At the optPBE-vdW level, ordered Sr₀.₅Ca₀.₅Ag₂ [C2] (remark: doubtful: it includes the strain energy of another functional's geometry) shows an enthalpy of mixing ΔH_mix from the Imma end members CaAg₂ and SrAg₂ of 6.771 meV per atom.